Calculated properties

| formula | case | method | remark | length of the newly formed Ge–H bond in the product [Å] |
|---|---|---|---|---|
| Ge(111), with one H on each top Ge atom | etch step (*Ge)GeF3 + HF(g) + NH3(g) → *GeH + GeF4(g) + NH3(g) (HF breaking the last Ge-Ge back bond, with NH3 as the proton's relay; once the site has reacted with 2 HF), 1.25 nm² cell | r2SCAN+rVV10 | may include the relief of strain in an etched pit | 1.53 |